Calculated properties

| Crystal | Symmetry | Functional | Result |
|---|---|---|---|
| LaPaO4 | R-3m | r2SCAN, under hydrostatic pressure | hydrostatic bulk modulus 188 GPa |
| NaBeSnF$_{7}$ | P2$_{1}$/c | r2SCAN+rVV10, under hydrostatic pressure | hydrostatic bulk modulus 13 GPa |
| Ca$_{2}$YH$_{2}$F$_{5}$ | Imm2 | DFT-r2SCAN | hydrostatic bulk modulus 97 GPa; highest Γ-point phonon frequency without LO–TO splitting 1143 cm^-1 |
| half-Heusler TiCoAs | F-43m | r2SCAN, under hydrostatic pressure | hydrostatic bulk modulus 177 GPa |
| Cs3AgGe4 | Pmmn | r2SCAN, under hydrostatic pressure | hydrostatic bulk modulus 16 GPa |
| fluorite-type lead fluoride | - | r2SCAN, under hydrostatic pressure | hydrostatic bulk modulus 77 GPa |